1. bare (100) surface of MgO, ordered monolayer of the thiol C4H10S (R-SH → RS* + H*, R = butyl, H* on a surface anion), 3.25 molecules per square nanometre, with 2 in the computational cell: r²SCAN+rVV10 on rev-vdW-DF2 geometries (remark: not checked against measurements; protons moved, so the layer isn't quite the equation's product) reaction energy per molecule (from the uncoated surface and the gas, negative if favourable) -0.91 eV
2. BiScO3 in its perovskite form, monodomain R3c crystal, stress-free lattice, a ≤ b ≤ c in the pseudocubic frame, fixed-strain values at 0 K: LDA (remark: not checked against measurements; the cell is polar, so this may be a frozen ferroelectric's response) permittivity between fields of ±1 MV/cm (along c) 40.1, polarization induced by 1 MV/cm (along c, in the stiffer sense) 3.26 μC/cm², energy density stored at 1 MV/cm (along c, in the stiffer sense) 1.60 J/cm³, polarization induced by 1 MV/cm (along c, in the softer sense) 3.67 μC/cm², energy density stored at 1 MV/cm (along c, in the softer sense) 1.86 J/cm³
3. amorphous InGaZnO4 of low density (5.24 g/cm³), O atom (neighbours Ga at 1.92 Å (which has 3 O), Zn at 1.93 Å (3 O), Zn at 1.94 Å (4 O), Zn at 2.08 Å (4 O); 2.83 Å from the defect) at an O vacancy (charge 0; the missing O was bonded to 2 Ga and 1 Zn; nearest metals Ga at 1.5 Å, Ga at 1.6 Å, Zn at 1.9 Å, Zn at 3.1 Å and Ga at 3.7 Å), 1 eV broadening, energy scale calibrated to ZnO's measured peak: r²SCAN with half a core hole (remark: such values missed their lab check; a learned potential made the glass) onset of the O K-edge absorption (where the cross-section reaches 0.25 Mb) 532.29 eV, centroid of the O K-edge absorption (over 528 to 548 eV) 539.16 eV, peak energy of the O K-edge absorption (1st of 4 peaks) 534.5 eV, peak energy of the O K-edge absorption (2nd of 4 peaks) 536.8 eV, peak energy of the O K-edge absorption (3rd of 4 peaks) 539.9 eV, peak energy of the O K-edge absorption (4th of 4 peaks) 545.0 eV
4. baddeleyite-type hafnia, complex formed by a W substitutional on Hf and a Zr substitutional on Hf, charge +1, spin 1/2, about C1 symmetry, nucleus: W with 7 O at 1.91 to 2.21 Å, part of the defect and with the most spin: HSE06 (remark: transition-metal guests' couplings missed their lab check; the orbital term is left out, and may be large; the isotropic part lacks core polarization; in a test radical the isotropic part was over 25% off the all-electron value) axial ¹⁸³W hyperfine coupling b (A∥ = a + 2b) 37.7 MHz
5. wurtzite aluminum nitride, Si substitutional on N, q = +1, 2 unpaired e⁻, directional avg., excl. free-carrier scattering: r²SCAN + T-matrix and Boltzmann transport (remark: this method missed its lab check on dopants that give free carriers; the defect's scattering is probably a little low; leaves out scattering by the defect's spin or reorientation) threshold defect concentration (lowering the lattice thermal conductivity at 300 K by 10%) 1.5e+18 cm⁻³, threshold defect concentration (lowering the lattice thermal conductivity at 300 K by 50%) 2.5e+19 cm⁻³
6. the reaction H2O* → OH* + H* on Rh(211) precovered with 1.7 (MeCp) per nm², 1.78 nm² cell: RPBE//rev-vdW-DF2 (remark: the layer rearranges into a lower form than its reference; the layer has a lower arrangement that the search missed; counts from the reactant's rearranged layer) activation barrier from the adsorbed reactant 0.81 eV
7. wurtzite AlN with 16.7% Ca and 16.7% Hf on the cation sublattice, ε = +2% (biaxial), (0001) film, Al32Ca8Hf8N48 SQS supercell, collective wurtzite-to-wurtzite inversion via the layered-hexagonal geometry: GGA-PBEsol (remark: the same calculation in r2SCAN+rVV10 missed its lab check; real films switch at far lower fields) intrinsic coercive field from the path's steepest slope (forward) 17.4 MV/cm, intrinsic coercive field from the path's steepest slope (backward) 17.4 MV/cm
8. nitrided SiO2 film on a 4H-SiC(11-20) substrate, Si atom (bonded to 1 H at 1.78 Å and 4 C at 1.90 to 1.95 Å; bonded to the added H; 6.8 Å into the 4H-SiC from the interface) at interstitial H (charge -1; 6.8 Å into the 4H-SiC from the interface) in a stack: r²SCAN ΔSCF on HSE06 geometries (remark: atoms' shifts narrowly missed their lab check; one small model of the interface; the frozen core made Si's shifts 12% too large in test molecules) core-level Si 2p binding-energy shift (relative to the same atom without the defect) -0.56 eV
9. dissociation of adsorbed HCOOH into adsorbed HCOO and H on N(CH3)2-precovered Mo(110) (4.5 N(CH3)2 per nm²), lateral cell area: 1.12 nm²: rev-vdW-DF2 (remark: this method missed its lab check on clean surfaces' barriers; the barrier may be too high, as the path starts above the reactants' lowest state; the layer rearranges into a higher form than its reference, and a lower one may exist) energy of the transition state less that on the clean surface, both relative to the gas 0.55 eV
10. wurtzite GaN in P63mc, Mn on Ga's site next to Sc on Ga's site, charge +2, spin 1, about Cs symmetry, nucleus: Ga with 4 N at 1.92 to 2.04 Å, 3.21 Å from the atom with the most spin, mean of 2 alike: PBEsol on HSE06 geometries (remark: the isotropic part lacks core polarization) isotropic ⁶⁹Ga hyperfine coupling a 25.0 MHz, axial ⁶⁹Ga hyperfine coupling b (A∥ = a + 2b) 2.41 MHz
11. amorphous indium-gallium oxide (1:5 In:Ga), In atom (bonded to 5 O; 3.42 Å from the defect) at an O vacancy (charge +2; the missing O was bonded to 3 Ga; nearest metals Ga at 2.2 Å, Ga at 2.3 Å, Ga at 2.3 Å, Ga at 3.4 Å and In at 3.4 Å): HSE06 on r²SCAN geometries (remark: such values missed their lab check, which had only other elements; a learned potential made the glass; the sign means little, as η is near 1) quadrupole coupling C_Q of ¹¹⁵In 258 MHz
12. amorphous Ga-Zn oxide (Ga:Zn = 2:1), O atom (bonded to 2 Ga and 1 Zn; 3.34 Å from the defect) at an O vacancy (charge +2; the missing O was bonded to 3 Ga and 1 Zn; nearest metals Ga at 2.4 Å, Ga at 2.4 Å, Ga at 2.5 Å, Zn at 2.7 Å and Zn at 3.0 Å): r²SCAN (remark: such values missed their lab check; a learned potential made the glass; includes a lasting rearrangement of the glass) quadrupole coupling C_Q of ¹⁷O 5.26 MHz, field-gradient asymmetry η 0.82
13. reaction Ni(iPr-amd)2(g) + Al(CH3CH(CH2)CH3)3(g) → NiAl(s) + 2 CH3CH(CH3)NC(CH3)NC(CH3)CH3(g) + 3 CH3C(CH2)CH3(g) + 5/2 H2(g), iPr-amd: N,N'-diisopropylacetamidinate: ωB97M(2) with measured sublimation enthalpies and rev-vdW-DF2's formation energy of the solid (remark: the same calculation in ωB97M-V missed its lab check) reaction enthalpy at 298 K 1.64 eV
14. reaction Ru(chd)(CO)3* + O* → Ru(chd)(CO)2* + CO2* on Ru(10-15), chd: 1,3-cyclohexadiene: rev-vdW-DF2 (remark: this method puts whole depositions too far uphill) reaction energy (each species adsorbed separately) -0.41 eV
15. amorphous indium-gallium oxide (3:1 In:Ga), O atom (neighbours Ga at 1.78 Å (which has 3 O), In at 2.07 Å (6 O), In at 2.22 Å (6 O); H at 2.26 Å; 1.92 Å from the defect) at an O vacancy with one H 3.9 Å away (charge 0; as H on metal; the missing O was bonded to 1 In and 2 Ga; the metals nearest to the vacant site are Ga at 1.4 Å, In at 2.2 Å, In at 2.5 Å, In at 2.6 Å and In at 3.6 Å): r²SCAN (remark: a learned potential made the glass; this form is never the stable one in HSE06) net s spin on the atom (in its PAW sphere) 0.004 electrons, net p spin on the atom (in its PAW sphere) 0.095 electrons
16. β-Si3N4(0001) with 6.0 NH2 and 6.0 NH per nm², C atom (in a molecule with no bond to the surface; bonded to 2 H, N and C; one of 4 alike) of intact adsorbed Zr(NEtMe)4, coverage 0.67 per nm²: r²SCAN+rVV10 bond length C-H 1.10 Å, bond length C-N 1.45 Å, bond length C-C 1.52 Å, height above the adsorbate-free surface's top heavy atom 3.4 Å
17. vacuum-separated ZrO2 (011) slab containing 8 cation planes and constructed from the non-centrosymmetric orthorhombic structure (space group Pca2_1), polar c axis, -3% in-plane biaxial strain, 1 OH⁻ on the P+ face and 1 H⁺ on the P− face per 36 Å²: r²SCAN+rVV10 (remark: not checked against measurements; the bare film is only metastable; it may have no barrier to the lower form; sensitive to the arrangement of H; only metastable) change in ionisation energy from the bare film (from the bulk band edge, mean of both faces) -0.37 eV
18. amorphous SiO2 with 4.1 F per nm², C atom (bonded to 2 H, N and C; one of 4 alike) of intact adsorbed Hf(NEtMe)4, coverage 0.69 per nm²: r²SCAN ΔSCF on r²SCAN+rVV10 geometries (remark: not checked against measurements; one small patch, and a learned potential made the glass; the surface is metastable, as it has a lower form) core-level C 1s binding-energy shift (relative to C bonded to 2 H, N and C in gaseous Hf(NEtMe)4) 0.49 eV, initial-state part of the C 1s shift (relative to C bonded to 2 H, N and C in gaseous Hf(NEtMe)4) 1.02 eV, final-state (screening) part of the C 1s shift (relative to C bonded to 2 H, N and C in gaseous Hf(NEtMe)4) -0.53 eV
19. amorphous indium-zinc oxide (1:2 In:Zn), In atom (bonded to 6 O at 2.15 to 2.30 Å), no defects, quench #3: r²SCAN with semicore states (remark: such values missed their lab check, which had only other elements; a learned potential made the glass) quadrupole coupling C_Q of ¹¹⁵In 111 MHz
20. a-InGaZnO (In:Ga:Zn = 10:1:1), O atom (neighbours Zn at 1.99 Å (which has 4 O), In at 2.10 Å (6 O), In at 2.11 Å (6 O), In at 2.21 Å (4 O); 2.76 Å from the defect) at an O vacancy holding one H (charge -1; as H on metal; the missing O was bonded to 4 In; nearest metals In at 2.0 Å, In at 2.0 Å, In at 2.5 Å, In at 2.5 Å and Zn at 3.4 Å): LAK ΔSCF on r²SCAN geometries (remark: not checked against measurements; a learned potential made the glass; it may ionize in a larger cell; metals trap two of the electrons, and in HSE06 such forms are almost never as stable as charge +1; without the cell's charged background, about 0.2 eV higher per unit of positive charge) core-level O 1s binding-energy shift (relative to its element's mean in the defect-free film) -0.10 eV
21. surface step CCCH2CH2C(O)O* + O* → CCCH2CHC(O)O* + OH* on the (100) face of iridium: optB88-vdW//rev-vdW-DF2 (remark: not checked against measurements) reaction energy (each species adsorbed separately) 0.08 eV
22. Si dangling bond (backed by two Si and one O) with added SH near the interface of La-doped HfO2/SiO2 on Si(001), 0.4 Å from the bottom SiO2/Si(001) interface (interface 4), on the Si side: HSE06 (remark: one site in one model; the site was built around H, so may be tight; a lower structure may be missing; its depth differs with its charge; not checked against measurements) binding energy (positive if bound) relative to a free SH radical (charge 0 before and after) 3.45 eV, binding energy (positive if bound) relative to a free SH radical (Fermi level at the VBM of Si) 3.20 eV, binding energy (positive if bound) relative to a free SH radical (Fermi level at mid-gap of Si) 3.45 eV, binding energy (positive if bound) relative to a free SH radical (Fermi level at the CBM of Si) 3.45 eV
23. trisilylamine adsorbed on Si(100)-(2×1), with one F on each dimer atom, molecular adsorbate, areal density 0.85 nm⁻²: r²SCAN+rVV10 (remark: at best metastable, as a reacted form is lower in r2SCAN+rVV10) deformation energy of the surface 0.04 eV, deformation energy of the adsorbate 0.05 eV, interaction energy of the deformed adsorbate and surface -0.61 eV, nonlocal dispersion term of the adsorption energy -0.32 eV
24. clean Au(111), ordered monolayer of the phosphonic acid C7H9O3P (R-PO(OH)2 → RPO3H* + ½ H2, R = benzyl), 3.92 molecules per square nanometre, with 2 in the computational cell: rev-vdW-DF2 (remark: this kind of calculation missed its lab check; such changes were mostly too negative; without the herringbone reconstruction) change in work function on coating -0.68 eV